DFT results

Compound & System & Method & Remark & E$_{seg}$ at the most stable site (reference: most stable site in bulk W, negative = bound) [eV] \\
\hline
P at the Σ3 (112) coherent twin (symmetric tilt about [1$\bar{1}$0]) in bcc W & with 1.36 solute atoms per square nanometre & r2SCAN & this method missed its lab check & -0.73 \\